DFT results

* aqueous [Co(CH2N5)2(OH)(H2O)]⁻ ion, tetrahedral, quartet, ligand bound by 2 ring N; ligand, in any protonation state: 5-aminotetrazolate: ωB97M-V/SMD//B3LYP-D4 with no outer waters IAO charge on Co 1.35 e, mean intrinsic atomic orbital charge per 5-aminotetrazolate ligand -0.85 e, IAO charge on the water ligand 0.10 e, IAO partial charge of the OH ligand -0.74 e, IAO charge on the most positive H 0.440 e, integrated spin density on Co 2.74